First-principles data

LaYNi2C4 (lanthanum yttrium nickel carbide) (Pmm2, #25), 1 + 1 superlattice by PET-OMat-S (machine-learned potential) => V/N 13.1 Å^3/atom
intermetallic PtAg2Au2 (P2/m, #10), 1 + 1 superlattice by GGA-PBEsol => density ρ 16.40 g cm⁻³, average nearest-neighbor distance 2.820 Å, cell length a 4.923 Å, b 2.820 Å, c lattice constant 11.87 Å, conventional-cell β 98.55 degrees